Q: What does r²SCAN give for F6MnPtRb2 (I4/mmm)?
A: The computed least direct gap is 1.41 eV.

Q: What does GGA-PBE give for AlCeNi (P-62m) (compare: mixture)?
A: The volume in PBE is 18.63 Å³ per atom and the formation energy in PBE is -0.564 eV per atom.

Task: estimate the HSE result for BaI3Sr (Cmc2_1).
Answer: computed least direct gap 0.94 eV

Task: estimate the HSEsol result for Cl6CsTl2 (Fd-3m).
Answer: computed band gap 0.00 eV

Task: estimate the r²SCAN result for BeGeTa (P6_3/mmc).
Answer: density 10.82 g/cm³, energy above competing phases 261 meV/atom, cohesive energy 5.27 eV/atom and states at Fermi level 0.35 per eV per atom

Task: estimate the r²SCAN result for AsFe6Ni (I4/mmm).
Answer: volume 12.1 Å³ per atom

Q: What does r2SCAN+U give for FeS2O6F2 (P-1)?
A: The density is 2.68 g/cm³ and the energy above competing phases is -24 meV/atom.

Q: What does r²SCAN give for Al7Ni3O24Yb6 (I-43d)?
A: The volume is 10.7 Å³ per atom.